Simulation summary

| Formula | Space group | Case | Method | Result |
|---|---|---|---|---|
| Ba2CaSeO6 | Fm-3m | - | G0W0 from r2SCAN | calculated G0W0 band gap to which the spectrum is shifted 4.94 eV; calculated QP gap at the G0W0 level 4.94 eV |
| thoreaulite (Ta₂SnO₆) | - | gap: G0W0, wavelength: 589, thickness: 500 | G0W0 from r2SCAN | calculated G0W0 band gap to which the spectrum is shifted 3.71 eV |
| AsO₂ | C2/c, monoclinic | - | G0W0 from r2SCAN | calculated G0W0 band gap to which the spectrum is shifted 4.08 eV; calculated QP gap at the G0W0 level 4.08 eV |
| ScSBr | Pmmn, orthorhombic | gap: G0W0, wavelength: 589, thickness: 500 | G0W0 from r2SCAN | calculated G0W0 band gap to which the spectrum is shifted 3.90 eV |
| LiB₆C | Amm2, orthorhombic | gap: G0W0, wavelength: 1550, thickness: 500 | G0W0 from r2SCAN | calculated G0W0 band gap to which the spectrum is shifted 2.41 eV |
| MoTaLiO₆ | P2₁/c, monoclinic | gap: G0W0, wavelength: 285, thickness: 500 | G0W0 from r2SCAN | calculated G0W0 band gap to which the spectrum is shifted 3.65 eV; calculated QP gap at the G0W0 level 3.65 eV |
| Ba2TiSnO6 | R-3m | - | G0W0 from r2SCAN | calculated G0W0 band gap to which the spectrum is shifted 4.31 eV; calculated QP gap at the G0W0 level 4.31 eV |
| SnNaTeI | Pmm2, orthorhombic | gap: G0W0, wavelength: 1064, thickness: 500 | G0W0 from r2SCAN | calculated G0W0 band gap to which the spectrum is shifted 0.70 eV |
| ScAs2P3 | P21/m | gap: G0W0, wavelength: 1064, thickness: 500 | G0W0 from r2SCAN | calculated G0W0 band gap to which the spectrum is shifted 0.51 eV |
| SnSr₃KSb | Pmc2₁, orthorhombic | gap: G0W0, wavelength: 1064, thickness: 500 | G0W0 from r2SCAN | calculated G0W0 band gap to which the spectrum is shifted 0.65 eV; calculated QP gap at the G0W0 level 0.65 eV |
| K2CdGe2F12 | P-4 | gap: G0W0, wavelength: 193, thickness: 500 | G0W0 from r2SCAN | calculated G0W0 band gap to which the spectrum is shifted 10.13 eV |
| Ba2HfSbO6 | R3m | gap: G0W0, wavelength: 589, thickness: 500 | G0W0 from r2SCAN | calculated G0W0 band gap to which the spectrum is shifted 3.87 eV |
| GaHgBSe₄ | I4̄, tetragonal | gap: G0W0, wavelength: 589, thickness: 500 | G0W0 from r2SCAN | calculated G0W0 band gap to which the spectrum is shifted 2.36 eV |
| Sr(HF)2(HF2)F | P1 | gap: G0W0, wavelength: 150, thickness: 500 | G0W0 from r2SCAN | calculated G0W0 band gap to which the spectrum is shifted 12.37 eV |
| rhombohedral CsGeBr3 | R3m | gap: G0W0, wavelength: 1550, thickness: 500 | G0W0 from r2SCAN | calculated G0W0 band gap to which the spectrum is shifted 2.20 eV |